First-principles data

[HSE06] TaIrSn (F-43m): magnetic moment = 0.0 μB/atom
[r2SCAN] Ta2Cr3Os (P6_3/mmc): largest atomic moment = 0.96 μB, magnetisation = 0.00 T, size of the spin polarisation at Fermi level = 0.00 %, lead of parallel spins over the best other order = -7 meV per magnetic atom
[PBEsol] Li2Pd2Al (I4/mmm): bulk modulus = 48 GPa
[r2SCAN+rVV10] SrWO4 (P2_1/c): shear modulus = 24 GPa, Young's modulus = 63 GPa
[r2SCAN] ZrNi4Sn (F-43m), C_i: binding energy of one added C atom = -1.70 eV, volume that one added C atom takes up = 10.0 Å³, change of the cell's net moment with one C atom added = 2.29 μB
[PBEsol] SrGeN2 (I-42d): bulk modulus = 116 GPa
[r2SCAN+rVV10] TiSb2 (Pnnm), (011) surface: surface energy = 1.0 J/m2
[HSE06] CaHf4O9 (I-4): calculated band gap = 5.9 eV
[HSE06, with the vacuum from r2SCAN] LaO(NO3) (Pcca), (1 0 1) slab: ionisation energy by HSE06 = 7.54 eV, electron affinity by HSE06 = 2.79 eV
[PBEsol] beta-CoAl: bulk modulus = 195 GPa [experimental value: bulk modulus = 162 GPa (CsCl type)]
[r2SCAN] Hf3Ta2Si3B (P63/mcm), (21-30) surface: surface energy = 2.4 J/m2
[r2SCAN] Tm3MgPt12 (P4/mmm): volume = 16 Å³/atom